Relaxed structures from a DFT study of Ti at the Σ5 (310)[001] symmetric tilt grain boundary in bcc W

They can include metastable forms and reference structures, such as a clean host or a free molecule. Learned potentials proposed many of the starting structures, and made any amorphous part.

A periodic cell (TiW129), relaxed in r2SCAN with the first 15 atoms held:
130
Lattice="7.9225 5.0106 0 -7.9225 5.0106 0 0 0 26.6772" pbc="T T T"
W -6.338 4.475 0
W -3.169 4.475 0
W 0 4.475 0
W 3.169 4.476 0
W 6.338 4.475 0
W 0.373 1.506 1.23
W -4.381 6.518 1.23
W -1.212 6.517 1.23
W 1.957 6.517 1.23
W 5.126 6.517 1.23
W -0.372 1.506 25.447
W -5.125 6.518 25.447
W -1.957 6.517 25.447
W 1.212 6.517 25.447
W 4.381 6.517 25.447
W -4.454 3.513 2.147
W -1.286 3.513 2.148
W 1.884 3.513 2.148
W 5.053 3.513 2.147
W 0.299 8.524 2.148
W -6.03 5.499 3.163
W -2.861 5.499 3.163
W 0.307 5.499 3.164
W 3.476 5.499 3.164
W 6.646 5.499 3.163
W -2.86 2.51 4.176
W 0.309 2.51 4.175
W 3.478 2.51 4.176
W -1.275 7.521 4.176
W 1.894 7.521 4.176
W -4.446 4.507 5.164
W -1.277 4.507 5.164
W 1.892 4.509 5.165
W 5.061 4.508 5.164
W 0.307 9.519 5.165
W -1.273 1.498 6.162
W 1.896 1.5 6.162
W -2.858 6.509 6.16
W 0.31 6.51 6.163
W 3.479 6.509 6.162
W -2.858 3.505 7.175
W 0.311 3.504 7.174
W 3.481 3.505 7.176
W -1.273 8.516 7.176
W 1.896 8.515 7.176
W 0.309 0.497 8.174
W -4.444 5.504 8.167
W -1.276 5.505 8.168
W 1.894 5.506 8.175
W 5.061 5.51 8.172
W -1.269 2.496 9.161
W 1.902 2.493 9.167
W -2.855 7.508 9.155
W 0.312 7.505 9.165
W 3.481 7.506 9.161
W -6.033 4.516 10.174
W -2.86 4.519 10.178
W 0.313 4.512 10.175
W 3.479 4.521 10.175
W 6.644 4.523 10.172
W 0.297 1.492 11.195
W -4.454 6.503 11.168
W -1.271 6.506 11.173
W 1.894 6.503 11.194
W 5.056 6.504 11.196
W -4.396 3.492 12.102
W -1.211 3.501 12.115
W 1.971 3.486 12.116
W 5.13 3.493 12.103
W 0.371 8.512 12.108
W -6.34 5.529 13.341
W 0 5.53 13.335
W 3.168 5.532 13.341
W 6.336 5.532 13.335
Ti -3.169 5.574 13.338
W -5.131 3.5 14.562
W -1.946 3.491 14.575
W 1.21 3.501 14.569
W 4.373 3.491 14.573
W -0.39 8.495 14.561
W -0.314 1.493 15.483
W -5.072 6.506 15.504
W -1.889 6.503 15.509
W 1.283 6.504 15.482
W 4.447 6.504 15.481
W -6.654 4.513 16.503
W -3.48 4.52 16.499
W -0.307 4.517 16.503
W 2.861 4.524 16.505
W 6.026 4.521 16.502
W -1.897 2.496 17.517
W 1.272 2.495 17.512
W -3.484 7.508 17.522
W -0.318 7.504 17.511
W 2.854 7.507 17.517
W -0.313 0.495 18.502
W -5.065 5.504 18.509
W -1.897 5.504 18.511
W 1.272 5.508 18.503
W 4.442 5.51 18.505
W -3.481 3.505 19.502
W -0.312 3.504 19.502
W 2.857 3.505 19.501
W -1.897 8.515 19.501
W 1.272 8.515 19.503
W -1.896 1.498 20.516
W 1.273 1.499 20.515
W -3.481 6.509 20.517
W -0.312 6.51 20.515
W 2.857 6.508 20.516
W -5.064 4.506 21.513
W -1.894 4.506 21.513
W 1.275 4.508 21.512
W 4.443 4.508 21.512
W -0.31 9.519 21.512
W -3.481 2.509 22.502
W -0.312 2.509 22.502
W 2.857 2.509 22.501
W -1.896 7.52 22.501
W 1.272 7.519 22.502
W -6.646 5.499 23.514
W -3.478 5.499 23.515
W -0.309 5.499 23.514
W 2.86 5.499 23.514
W 6.029 5.498 23.514
W -5.056 3.513 24.53
W -1.887 3.512 24.53
W 1.282 3.513 24.53
W 4.451 3.513 24.531
W -0.302 8.523 24.53

A periodic cell (TiW129), relaxed in r2SCAN with the first 15 atoms held:
130
Lattice="7.9225 5.0106 0 -7.9225 5.0106 0 0 0 26.6772" pbc="T T T"
W -6.338 4.475 0
W -3.169 4.475 0
W 0 4.475 0
W 3.169 4.476 0
W 6.338 4.475 0
W 0.373 1.506 1.23
W -4.381 6.518 1.23
W -1.212 6.517 1.23
W 1.957 6.517 1.23
W 5.126 6.517 1.23
W -0.372 1.506 25.447
W -5.125 6.518 25.447
W -1.957 6.517 25.447
W 1.212 6.517 25.447
W 4.381 6.517 25.447
W -4.454 3.512 2.149
W -1.286 3.512 2.147
W 1.883 3.513 2.15
W 5.052 3.512 2.148
W 0.299 8.523 2.15
W -6.031 5.497 3.163
W -2.862 5.497 3.164
W 0.307 5.497 3.162
W 3.476 5.497 3.165
W 6.645 5.497 3.165
W -2.861 2.507 4.177
W 0.307 2.508 4.179
W 3.477 2.507 4.176
W -1.277 7.518 4.178
W 1.892 7.519 4.178
W -4.449 4.505 5.167
W -1.279 4.504 5.164
W 1.89 4.506 5.17
W 5.059 4.505 5.167
W 0.305 9.516 5.17
W -1.276 1.495 6.166
W 1.893 1.495 6.162
W -2.861 6.506 6.165
W 0.308 6.505 6.162
W 3.478 6.506 6.165
W -2.86 3.501 7.176
W 0.309 3.5 7.182
W 3.478 3.499 7.174
W -1.276 8.511 7.177
W 1.892 8.512 7.18
W 0.301 0.491 8.181
W -4.45 5.505 8.171
W -1.279 5.503 8.166
W 1.894 5.5 8.18
W 5.059 5.503 8.175
W -1.275 2.493 9.166
W 1.893 2.487 9.162
W -2.857 7.507 9.182
W 0.315 7.501 9.16
W 3.482 7.505 9.165
W -6.028 4.516 10.179
W -2.865 4.508 10.174
W 0.296 4.518 10.178
W 3.471 4.512 10.167
W 6.647 4.509 10.182
W 0.296 1.489 11.196
W -4.459 6.49 11.191
W -1.273 6.479 11.171
W 1.89 6.497 11.188
W 5.052 6.484 11.197
W -4.381 3.486 12.109
W -1.218 3.494 12.112
W 1.964 3.498 12.104
Ti 5.153 3.463 12.147
W 0.378 8.499 12.109
W -6.342 5.532 13.341
W -3.18 5.525 13.331
W -0.012 5.545 13.338
W 3.17 5.538 13.336
W 6.337 5.545 13.368
W -5.13 3.501 14.569
W -1.964 3.503 14.569
W 1.199 3.504 14.56
W 4.365 3.517 14.578
W -0.379 8.52 14.565
W -0.308 1.497 15.48
W -5.062 6.509 15.479
W -1.895 6.514 15.473
W 1.279 6.508 15.486
W 4.449 6.513 15.489
W -6.646 4.524 16.501
W -3.479 4.525 16.5
W -0.309 4.524 16.498
W 2.864 4.521 16.493
W 6.031 4.522 16.505
W -1.895 2.502 17.515
W 1.275 2.503 17.513
W -3.478 7.511 17.513
W -0.312 7.511 17.511
W 2.857 7.509 17.514
W -0.309 0.502 18.501
W -5.063 5.512 18.502
W -1.895 5.513 18.502
W 1.274 5.513 18.503
W 4.444 5.512 18.503
W -3.479 3.51 19.5
W -0.309 3.509 19.499
W 2.86 3.51 19.497
W -1.894 8.52 19.499
W 1.275 8.52 19.5
W -1.894 1.502 20.515
W 1.275 1.503 20.514
W -3.478 6.513 20.514
W -0.309 6.512 20.513
W 2.86 6.513 20.515
W -5.061 4.511 21.511
W -1.892 4.51 21.51
W 1.277 4.51 21.511
W 4.446 4.51 21.511
W -0.308 9.521 21.51
W -3.48 2.511 22.5
W -0.31 2.511 22.5
W 2.858 2.512 22.5
W -1.895 7.522 22.5
W 1.274 7.522 22.5
W -6.645 5.501 23.513
W -3.476 5.501 23.513
W -0.307 5.501 23.513
W 2.862 5.501 23.513
W 6.031 5.501 23.513
W -5.055 3.514 24.53
W -1.886 3.514 24.529
W 1.283 3.514 24.529
W 4.452 3.514 24.53
W -0.302 8.524 24.529

A periodic cell (TiW129), relaxed in r2SCAN with the first 15 atoms held:
130
Lattice="7.9225 5.0106 0 -7.9225 5.0106 0 0 0 26.6772" pbc="T T T"
W -6.338 4.475 0
W -3.169 4.475 0
W 0 4.475 0
W 3.169 4.476 0
W 6.338 4.475 0
W 0.373 1.506 1.23
W -4.381 6.518 1.23
W -1.212 6.517 1.23
W 1.957 6.517 1.23
W 5.126 6.517 1.23
W -0.372 1.506 25.447
W -5.125 6.518 25.447
W -1.957 6.517 25.447
W 1.212 6.517 25.447
W 4.381 6.517 25.447
W -1.287 3.513 2.148
W 1.882 3.514 2.15
W 5.051 3.513 2.149
W 0.298 8.524 2.149
W -4.455 3.514 2.15
W -6.034 5.5 3.167
W -2.864 5.499 3.165
W 0.306 5.5 3.164
W 3.476 5.501 3.167
W 6.643 5.5 3.164
W -2.863 2.511 4.179
W 0.306 2.511 4.179
W 3.475 2.511 4.177
W -1.278 7.522 4.175
W 1.89 7.521 4.177
W -4.45 4.51 5.171
W -1.281 4.51 5.167
W 1.888 4.509 5.17
W 5.057 4.509 5.165
W 0.303 9.519 5.165
W -1.279 1.501 6.163
W 1.888 1.499 6.168
W -2.864 6.512 6.161
W 0.306 6.512 6.16
W 3.477 6.511 6.168
W -2.862 3.512 7.177
W 0.305 3.512 7.178
W 3.473 3.507 7.176
W -1.279 8.519 7.183
W 1.892 8.518 7.177
W 0.309 0.506 8.166
W -4.447 5.514 8.177
W -1.282 5.51 8.173
W 1.881 5.515 8.177
W 5.051 5.514 8.168
W -1.276 2.488 9.168
W 1.89 2.5 9.165
W -2.868 7.503 9.159
W 0.312 7.503 9.159
W 3.48 7.512 9.166
W -6.047 4.519 10.178
W -2.865 4.519 10.175
W 0.301 4.519 10.176
W 3.478 4.52 10.174
Ti 6.634 4.525 10.173
W 0.299 1.502 11.201
W -4.452 6.504 11.193
W -1.282 6.513 11.187
W 1.881 6.5 11.193
W 5.045 6.509 11.201
W -4.381 3.495 12.108
W -1.219 3.503 12.108
W 1.951 3.497 12.103
W 5.129 3.499 12.11
W 0.381 8.5 12.12
W -6.332 5.535 13.337
W -3.166 5.534 13.333
W 0.001 5.535 13.339
W 3.166 5.535 13.34
W 6.347 5.531 13.324
W -5.127 3.495 14.567
W -1.959 3.495 14.567
W 1.212 3.494 14.563
W 4.386 3.492 14.557
W -0.369 8.506 14.57
W -0.298 1.489 15.482
W -5.052 6.499 15.483
W -1.884 6.499 15.484
W 1.284 6.499 15.485
W 4.454 6.498 15.483
W -6.643 4.515 16.502
W -3.474 4.514 16.5
W -0.305 4.513 16.5
W 2.865 4.513 16.498
W 6.033 4.514 16.499
W -1.891 2.492 17.513
W 1.278 2.493 17.512
W -3.476 7.503 17.512
W -0.307 7.503 17.514
W 2.863 7.503 17.513
W -0.305 0.494 18.503
W -5.059 5.504 18.503
W -1.89 5.504 18.503
W 1.279 5.504 18.502
W 4.448 5.504 18.502
W -3.475 3.503 19.499
W -0.306 3.503 19.499
W 2.863 3.503 19.499
W -1.891 8.514 19.498
W 1.278 8.514 19.499
W -1.892 1.496 20.514
W 1.277 1.497 20.514
W -3.476 6.507 20.514
W -0.307 6.507 20.514
W 2.862 6.507 20.514
W -5.059 4.506 21.511
W -1.89 4.506 21.511
W 1.279 4.506 21.51
W 4.447 4.506 21.51
W -0.306 9.517 21.511
W -3.478 2.507 22.5
W -0.309 2.508 22.5
W 2.86 2.508 22.5
W -1.894 7.518 22.5
W 1.275 7.518 22.5
W -6.644 5.498 23.513
W -3.476 5.498 23.513
W -0.307 5.498 23.513
W 2.862 5.498 23.513
W 6.032 5.498 23.513
W -5.055 3.513 24.529
W -1.886 3.512 24.53
W 1.283 3.513 24.529
W 4.452 3.512 24.53
W -0.301 8.523 24.53

A periodic cell (TiW129), relaxed in r2SCAN with the first 15 atoms held:
130
Lattice="7.9225 5.0106 0 -7.9225 5.0106 0 0 0 26.6772" pbc="T T T"
W -6.338 4.475 0
W -3.169 4.475 0
W 0 4.475 0
W 3.169 4.476 0
W 6.338 4.475 0
W 0.373 1.506 1.23
W -4.381 6.518 1.23
W -1.212 6.517 1.23
W 1.957 6.517 1.23
W 5.126 6.517 1.23
W -0.372 1.506 25.447
W -5.125 6.518 25.447
W -1.957 6.517 25.447
W 1.212 6.517 25.447
W 4.381 6.517 25.447
W -4.455 3.514 2.147
W -1.286 3.513 2.148
W 1.883 3.514 2.147
W 5.052 3.514 2.149
W 0.299 8.525 2.149
W -6.032 5.501 3.165
W -2.863 5.5 3.164
W 0.307 5.5 3.163
W 3.476 5.501 3.165
W 6.644 5.5 3.165
W -2.863 2.512 4.177
W 0.307 2.513 4.177
W 3.476 2.513 4.18
W -1.278 7.523 4.177
W 1.89 7.523 4.179
W -4.449 4.51 5.166
W -1.28 4.511 5.165
W 1.888 4.51 5.166
W 5.058 4.511 5.168
W 0.305 9.522 5.168
W -1.277 1.503 6.163
W 1.892 1.503 6.166
W -2.862 6.513 6.161
W 0.307 6.512 6.159
W 3.476 6.512 6.166
W -2.861 3.51 7.172
W 0.308 3.51 7.174
W 3.478 3.508 7.182
W -1.277 8.521 7.177
W 1.89 8.519 7.181
W 0.303 0.505 8.175
W -4.452 5.512 8.174
W -1.281 5.516 8.181
W 1.89 5.512 8.172
W 5.059 5.516 8.174
W -1.275 2.499 9.162
W 1.888 2.504 9.166
W -2.865 7.516 9.161
W 0.315 7.514 9.159
W 3.486 7.516 9.164
W -6.036 4.526 10.177
W -2.868 4.516 10.168
W 0.307 4.52 10.171
W 3.472 4.525 10.177
W 6.642 4.512 10.181
W 0.298 1.498 11.192
W -4.441 6.511 11.198
Ti -1.283 6.506 11.207
W 1.873 6.507 11.192
W 5.054 6.507 11.19
W -4.381 3.498 12.104
W -1.221 3.511 12.106
W 1.949 3.499 12.109
W 5.107 3.52 12.115
W 0.386 8.529 12.11
W -6.348 5.539 13.345
W 3.187 5.534 13.327
W 6.338 5.544 13.34
W -3.192 5.507 13.357
W 0.024 5.516 13.352
W -5.131 3.49 14.563
W -1.958 3.482 14.568
W 1.202 3.495 14.565
W 4.368 3.49 14.568
W -0.383 8.501 14.555
W -0.301 1.483 15.489
W -5.057 6.493 15.491
W -1.887 6.492 15.473
W 1.283 6.494 15.483
W 4.452 6.493 15.488
W -6.646 4.507 16.5
W -3.476 4.509 16.501
W -0.31 4.511 16.504
W 2.861 4.51 16.503
W 6.03 4.508 16.499
W -1.894 2.488 17.516
W 1.276 2.489 17.515
W -3.476 7.498 17.513
W -0.309 7.499 17.509
W 2.859 7.5 17.513
W -0.308 0.489 18.504
W -5.062 5.501 18.504
W -1.893 5.501 18.502
W 1.276 5.501 18.503
W 4.446 5.5 18.504
W -3.478 3.5 19.5
W -0.308 3.5 19.501
W 2.861 3.5 19.5
W -1.893 8.51 19.499
W 1.276 8.51 19.499
W -1.893 1.494 20.515
W 1.275 1.494 20.514
W -3.478 6.504 20.514
W -0.309 6.505 20.514
W 2.86 6.505 20.514
W -5.061 4.503 21.511
W -1.892 4.504 21.511
W 1.277 4.504 21.511
W 4.446 4.503 21.511
W -0.308 9.514 21.511
W -3.479 2.506 22.5
W -0.31 2.506 22.5
W 2.859 2.506 22.5
W -1.895 7.516 22.5
W 1.274 7.517 22.5
W -6.645 5.497 23.513
W -3.476 5.497 23.513
W -0.307 5.497 23.513
W 2.862 5.497 23.513
W 6.031 5.497 23.514
W -5.055 3.512 24.53
W -1.886 3.512 24.53
W 1.283 3.512 24.53
W 4.452 3.512 24.53
W -0.301 8.522 24.53

A slab (TiW129), relaxed in r2SCAN with the first 15 atoms held:
130
Lattice="7.9225 5.0106 0 -7.9225 5.0106 0 0 0 37.97" pbc="T T F"
W -0.352 1.51 18.25
W -5.105 6.521 18.25
W -1.937 6.521 18.25
W 1.232 6.521 18.25
W 4.401 6.521 18.25
W -6.332 4.482 19.484
W -3.163 4.482 19.484
W 0.006 4.482 19.484
W 3.174 4.482 19.484
W 6.343 4.482 19.484
W 0.369 1.511 20.71
W -4.384 6.522 20.71
W -1.216 6.522 20.71
W 1.953 6.522 20.71
W 5.122 6.522 20.71
W -6.628 5.439 6.496
W -3.459 5.439 6.496
W -0.29 5.439 6.496
W 2.879 5.439 6.496
W 6.048 5.439 6.496
W -5.046 3.555 7.309
W -1.877 3.555 7.309
W 1.292 3.555 7.309
W 4.461 3.555 7.309
W -0.293 8.565 7.309
W -0.291 1.514 8.282
W -5.045 6.524 8.281
W -1.876 6.524 8.281
W 1.293 6.524 8.281
W 4.462 6.524 8.282
W -6.627 4.502 9.321
W -3.458 4.502 9.321
W -0.289 4.502 9.321
W 2.88 4.502 9.321
W 6.049 4.502 9.321
W -1.874 2.494 10.307
W 1.295 2.494 10.307
W -3.458 7.504 10.307
W -0.289 7.504 10.307
W 2.88 7.504 10.307
W -0.293 0.5 11.31
W -5.046 5.511 11.31
W -1.877 5.511 11.31
W 1.292 5.511 11.31
W 4.461 5.511 11.31
W -3.465 3.511 12.31
W -0.296 3.511 12.311
W 2.873 3.511 12.31
W -1.88 8.521 12.31
W 1.289 8.521 12.31
W -1.874 1.505 13.316
W 1.295 1.505 13.316
W -3.458 6.516 13.316
W -0.289 6.516 13.316
W 2.88 6.516 13.316
W -5.042 4.515 14.317
W -1.873 4.515 14.317
W 1.296 4.515 14.317
W 4.465 4.515 14.317
W -0.288 9.525 14.317
W -3.462 2.517 15.304
W -0.293 2.517 15.304
W 2.876 2.517 15.304
W -1.877 7.527 15.304
W 1.292 7.527 15.304
W -6.629 5.504 16.316
W -3.46 5.504 16.316
W -0.291 5.505 16.316
W 2.878 5.504 16.316
W 6.047 5.504 16.316
W -5.04 3.518 17.336
W -1.871 3.517 17.336
W 1.299 3.517 17.337
W 4.467 3.518 17.337
W -0.286 8.528 17.337
W -4.455 3.519 21.631
W -1.286 3.519 21.63
W 1.883 3.519 21.632
W 5.052 3.518 21.631
W 0.299 8.53 21.632
W -6.034 5.505 22.648
W 0.302 5.505 22.647
W -2.866 5.505 22.651
W 3.472 5.505 22.651
W 6.641 5.506 22.65
W -2.865 2.516 23.658
W 0.304 2.517 23.66
W 3.473 2.515 23.659
W -1.281 7.526 23.659
W 1.888 7.527 23.66
W -4.453 4.512 24.648
W -1.283 4.512 24.648
W 5.054 4.514 24.649
W 1.886 4.513 24.653
W 0.3 9.523 24.653
W -1.284 1.505 25.648
W 1.886 1.504 25.644
W 0.299 6.514 25.644
W 3.469 6.516 25.649
W -2.869 6.517 25.65
W -2.864 3.509 26.655
W 0.306 3.507 26.66
W 3.476 3.505 26.652
W -1.281 8.516 26.652
W 1.888 8.518 26.66
W -4.451 5.502 27.649
W -1.277 5.502 27.649
W 0.3 0.486 27.658
W 1.894 5.497 27.658
W 5.058 5.5 27.653
W -1.281 2.503 28.64
W 1.888 2.492 28.636
W 0.303 7.502 28.636
W 3.472 7.514 28.64
W -2.865 7.519 28.67
W -6.031 4.526 29.686
W -2.868 4.525 29.689
W 0.294 4.526 29.687
W 3.468 4.522 29.672
W 6.641 4.522 29.672
W -4.469 6.545 30.633
W -1.268 6.547 30.632
W 5.053 6.558 30.639
W 0.289 1.544 30.658
W 1.897 6.556 30.658
W -4.438 3.43 31.469
W -1.292 3.428 31.468
W 1.893 3.424 31.451
W 0.299 8.436 31.45
Ti 5.057 3.496 31.589

A slab (TiW129), relaxed in r2SCAN with the first 15 atoms held:
130
Lattice="7.9225 5.0106 0 -7.9225 5.0106 0 0 0 37.97" pbc="T T F"
W -0.352 1.51 18.25
W -5.105 6.521 18.25
W -1.937 6.521 18.25
W 1.232 6.521 18.25
W 4.401 6.521 18.25
W -6.332 4.482 19.484
W -3.163 4.482 19.484
W 0.006 4.482 19.484
W 3.174 4.482 19.484
W 6.343 4.482 19.484
W 0.369 1.511 20.71
W -4.384 6.522 20.71
W -1.216 6.522 20.71
W 1.953 6.522 20.71
W 5.122 6.522 20.71
W -0.263 5.444 6.499
W 2.88 5.388 6.501
W 6.024 5.443 6.498
W -6.686 5.532 6.499
W -3.401 5.527 6.499
Ti -5.044 3.545 7.217
W 1.29 3.54 7.308
W 4.467 3.541 7.308
W -1.887 3.572 7.324
W -0.28 8.583 7.326
W -0.298 1.52 8.288
W -5.044 6.496 8.285
W -1.867 6.53 8.287
W 1.292 6.518 8.286
W 4.466 6.518 8.285
W -6.635 4.505 9.32
W -3.45 4.505 9.32
W -0.282 4.502 9.321
W 2.88 4.498 9.325
W 6.043 4.502 9.32
W -1.877 2.493 10.316
W 1.296 2.497 10.31
W -3.457 7.507 10.31
W -0.286 7.503 10.316
W 2.88 7.517 10.29
W -0.289 0.497 11.305
W -5.045 5.508 11.311
W -1.879 5.508 11.305
W 1.293 5.513 11.311
W 4.461 5.513 11.311
W -3.465 3.508 12.312
W -0.296 3.509 12.311
W 2.874 3.51 12.313
W -1.879 8.519 12.311
W 1.29 8.519 12.312
W -1.875 1.503 13.319
W 1.295 1.504 13.314
W -3.458 6.515 13.314
W -0.287 6.514 13.318
W 2.88 6.516 13.315
W -5.042 4.514 14.317
W -1.873 4.515 14.314
W 1.296 4.514 14.316
W 4.466 4.514 14.316
W -0.288 9.526 14.314
W -3.462 2.516 15.304
W -0.293 2.517 15.304
W 2.876 2.516 15.304
W -1.877 7.527 15.304
W 1.292 7.527 15.304
W -6.629 5.504 16.315
W -3.46 5.504 16.315
W -0.291 5.504 16.318
W 2.878 5.505 16.316
W 6.047 5.504 16.318
W -5.04 3.517 17.337
W -1.871 3.518 17.335
W 1.299 3.517 17.336
W 4.467 3.517 17.336
W -0.286 8.528 17.335
W -4.455 3.519 21.631
W -1.286 3.519 21.631
W 1.883 3.519 21.631
W 5.052 3.519 21.631
W 0.298 8.53 21.631
W -6.036 5.505 22.65
W -2.866 5.505 22.65
W 0.303 5.505 22.65
W 3.471 5.505 22.65
W 6.64 5.505 22.65
W -2.866 2.516 23.659
W 0.303 2.516 23.659
W 3.473 2.516 23.659
W -1.281 7.527 23.659
W 1.888 7.527 23.659
W -4.453 4.512 24.65
W -1.284 4.513 24.65
W 1.885 4.513 24.65
W 5.054 4.512 24.65
W 0.301 9.523 24.65
W -1.285 1.505 25.647
W 1.884 1.505 25.647
W -2.869 6.515 25.647
W 0.3 6.515 25.647
W 3.469 6.515 25.647
W -2.865 3.506 26.656
W 0.304 3.506 26.656
W 3.473 3.506 26.656
W -1.281 8.517 26.656
W 1.888 8.517 26.656
W 0.304 0.489 27.658
W -4.449 5.5 27.658
W -1.28 5.5 27.658
W 1.889 5.5 27.658
W 5.058 5.5 27.658
W -1.281 2.497 28.641
W 1.888 2.497 28.641
W -2.866 7.507 28.641
W 0.303 7.507 28.642
W 3.472 7.507 28.641
W -6.038 4.519 29.683
W -2.869 4.519 29.683
W 0.3 4.519 29.683
W 3.469 4.519 29.683
W 6.638 4.519 29.683
W 0.299 1.549 30.657
W -4.454 6.56 30.657
W -1.285 6.56 30.657
W 1.884 6.56 30.657
W 5.053 6.56 30.657
W -4.45 3.434 31.467
W -1.281 3.434 31.467
W 1.888 3.434 31.467
W 5.057 3.434 31.467
W 0.304 8.444 31.467

A slab (TiW130), relaxed in r2SCAN with the first 15 atoms held:
131
Lattice="7.9225 5.0106 0 -7.9225 5.0106 0 0 0 37.97" pbc="T T F"
W -0.352 1.51 18.25
W -5.105 6.521 18.25
W -1.937 6.521 18.25
W 1.232 6.521 18.25
W 4.401 6.521 18.25
W -6.332 4.482 19.484
W -3.163 4.482 19.484
W 0.006 4.482 19.484
W 3.174 4.482 19.484
W 6.343 4.482 19.484
W 0.369 1.511 20.71
W -4.384 6.522 20.71
W -1.216 6.522 20.71
W 1.953 6.522 20.71
W 5.122 6.522 20.71
W -6.628 5.44 6.496
W -3.459 5.44 6.496
W -0.29 5.44 6.496
W 2.879 5.44 6.496
W 6.048 5.44 6.496
W -5.046 3.556 7.309
W -1.877 3.556 7.309
W 1.292 3.555 7.309
W 4.461 3.556 7.309
W -0.292 8.566 7.309
W -0.291 1.515 8.282
W -5.044 6.525 8.282
W -1.875 6.525 8.282
W 1.294 6.525 8.282
W 4.463 6.526 8.282
W -6.627 4.503 9.321
W -3.458 4.503 9.321
W -0.289 4.503 9.321
W 2.88 4.503 9.321
W 6.049 4.503 9.321
W -1.873 2.495 10.307
W 1.296 2.495 10.307
W -3.458 7.505 10.307
W -0.289 7.505 10.307
W 2.88 7.505 10.307
W -0.292 0.501 11.31
W -5.046 5.512 11.31
W -1.877 5.511 11.31
W 1.292 5.512 11.31
W 4.461 5.512 11.31
W -3.464 3.512 12.311
W -0.295 3.512 12.311
W 2.874 3.511 12.311
W -1.88 8.522 12.311
W 1.289 8.522 12.311
W -1.873 1.506 13.316
W 1.296 1.506 13.316
W -3.458 6.516 13.316
W -0.289 6.516 13.316
W 2.88 6.516 13.316
W -5.041 4.515 14.317
W -1.872 4.515 14.317
W 1.297 4.515 14.317
W 4.465 4.515 14.317
W -0.288 9.526 14.317
W -3.462 2.517 15.304
W -0.293 2.517 15.304
W 2.877 2.517 15.304
W -1.877 7.528 15.304
W 1.292 7.528 15.304
W -6.629 5.505 16.316
W -3.46 5.505 16.316
W -0.291 5.505 16.316
W 2.878 5.505 16.316
W 6.047 5.505 16.316
W -5.039 3.518 17.337
W -1.87 3.518 17.337
W 1.299 3.518 17.336
W 4.467 3.518 17.336
W -0.286 8.528 17.337
W -4.454 3.517 21.631
W -1.285 3.518 21.63
W 1.884 3.518 21.632
W 5.052 3.518 21.63
W 0.299 8.528 21.631
W -2.865 5.504 22.647
W 0.304 5.503 22.649
W 3.472 5.503 22.649
W 6.641 5.505 22.647
W -6.034 5.503 22.651
W -2.867 2.515 23.66
W 0.304 2.514 23.66
W 3.474 2.514 23.66
W -1.279 7.526 23.66
W 1.889 7.523 23.658
W -4.454 4.511 24.649
W -1.284 4.511 24.649
W 5.055 4.512 24.649
W 0.304 9.522 24.649
W 1.886 4.511 24.654
W -1.281 1.502 25.642
W 1.885 1.504 25.646
W -2.869 6.514 25.642
W 0.301 6.516 25.649
W 3.47 6.515 25.649
W 1.889 8.517 26.649
W -2.863 3.506 26.659
W 0.306 3.507 26.66
W 3.473 3.507 26.66
W -1.28 8.517 26.658
W 0.3 0.496 27.654
W -4.443 5.507 27.654
W -1.267 5.5 27.652
W 1.89 5.497 27.666
W 5.047 5.501 27.652
W -1.282 2.496 28.63
W 1.888 2.498 28.643
W -2.863 7.508 28.629
W 0.305 7.502 28.652
W 3.473 7.501 28.652
W -6.037 4.508 29.652
W -2.856 4.523 29.664
W 0.298 4.515 29.695
W 3.473 4.515 29.696
W 6.628 4.522 29.664
W -1.281 6.564 30.637
W 5.053 6.567 30.636
W 0.287 1.5 30.688
W -4.436 6.51 30.688
W 1.885 6.542 30.668
W 1.888 3.381 31.476
W -4.469 3.51 31.51
W -1.327 3.464 31.47
W 5.107 3.461 31.468
W 0.322 8.521 31.509
Ti -6.033 5.452 32.537
